Calculated properties

According to r2SCAN+rVV10, Ra3Sc2S6 (I4/mmm, no. 139) has an effective mass of conduction electrons within the a–b plane of 0.67 m0. According to r2SCAN+rVV10, Sr2CaTe3 (Immm, no. 71) has an electron effective mass along [100] of 0.36 m0, a m_e* along c of 0.36 m0 and a m_e* along b of 0.37 m0. At the r²SCAN level, Ca2VO4Cl (Pbcm, no. 57) shows a m_e* along b of 3.8 m0, a m_e* along c of 8.5 m0 and an electron effective mass along [100] of 22 m0. According to r2SCAN+rVV10, Er2Te5O13 (P-1, no. 2) has a m_e* at 14° from [01−1] of 0.85 m0, a m_e* at 17° from [110] of 1.4 m0 and a m_e* at 24° from [1−1−1] of 1.9 m0. According to r²SCAN, CsNS2O4F2 (P21/c) has an electron effective mass m_e* at 2° from the (001) normal of 0.58 m0, a m_e* along b of 0.61 m0 and an electron effective mass at 2° from the a axis of 0.68 m0. According to r²SCAN, LiBi3S5 (C2/m) has a m_e* along b of 0.14 m0, an electron effective mass along [100] of 0.56 m0 and an out-of-plane (⊥ ab) electron effective mass m* of 8.2 m0. At the r²SCAN level, Am(OH)2Cl (P2_1/m, no. 11) shows a m_e* along b of 12 m0. At the r²SCAN level, Rb2LiAsO4 (Cmc21) shows a m_e* along b of 0.43 m0, an electron effective mass along [100] of 0.49 m0 and a m_e* along c of 0.50 m0. According to r2SCAN+rVV10, Sb2O3 (C2/m, no. 12) has a m_n* at 10° to the bc-plane normal of 0.25 m0 and an effective mass of electrons in the plane perpendicular to that direction of 0.80 m0. According to r2SCAN+U, LiTiSi2O6 pyroxene has an electron effective mass m_e* at 5° from the (001) normal of 11 m0, a m_e* along b of 14 m0 and an electron effective mass at 5° from the a axis of 14 m0. At the r2SCAN+rVV10 level, Rb2KUSe4 (P2/m, no. 10) shows a m_e* along b of 3.0 m0 and an electron effective mass along [101] of 34 m0. According to r2SCAN+rVV10, Rb3SrCa2Cl9 (P-3m1, no. 164) has an effective mass of conduction electrons within the a–b plane of 0.45 m0 and a m_e* along c of 0.44 m0. At the r2SCAN+U level, NiGa2O4 (R3m, no. 160) shows an effective mass of conduction electrons within the a–b plane of 0.29 m0 and a m_e* along c of 0.26 m0. According to r2SCAN+U, K2UI4Br2 (C2/m, no. 12) has an electron effective mass at 10° from the a axis of 11 m0 and a m_e* along b of 28 m0. According to r2SCAN+U, GeWF6 (R-3, no. 148) has an effective mass of conduction electrons within the a–b plane of 14 m0. According to r2SCAN+rVV10, NaTlSr2Br6 (R3, no. 146) has an effective mass of conduction electrons within the a–b plane of 0.87 m0 and a m_e* along c of 1.3 m0. According to r2SCAN+U, LiPbMoF6 (P-31c, no. 163) has an effective mass of conduction electrons within the a–b plane of 1.1 m0 and a m_e* along c of 0.98 m0. At the r²SCAN level, Sc7Cl10 (C2/m) shows a m_e* along b of 5.7 m0. At the r2SCAN+rVV10 level, Cs3KCdCl6 (R-3c, no. 167) shows an effective mass of conduction electrons within the a–b plane of 0.56 m0 and a m_e* along c of 0.51 m0. According to r2SCAN+rVV10, C7H5CdN3S2 (P2_1/c, no. 14) has a m_n* at 18° to the bc-plane normal of 16 m0, a m_e* (18° from [001]) of 39 m0 and a m_e* along b of 43 m0. At the r2SCAN+U level, Na2Fe(AsO4)(CO3) (P2_1/m, no. 11) shows an electron effective mass along [100] of 5.9 m0. According to r2SCAN+rVV10, K2LiSbS4 (I-42m, no. 121) has an effective mass of conduction electrons within the a–b plane of 1.4 m0 and a m_e* along c of 4.9 m0. According to r2SCAN+U, Na3InCr2O6 (C2/m, no. 12) has a m_e* along b of 1.9 m0, an electron effective mass m_e* at 3° from the (001) normal of 2.2 m0 and an electron effective mass at 3° from the a axis of 3.0 m0. At the r2SCAN+rVV10 level, ZnTe (P4_2/mnm, no. 136) shows an effective mass of conduction electrons within the a–b plane of 0.19 m0 and a m_e* along c of 0.14 m0. Experiment gives ZnTe (F-43m) an electron mass of 0.12 m_e (weighted average over directions). Experiment gives ZnTe (cubic (Td), F-43m) an electron mass of 0.12 m_e (single crystal).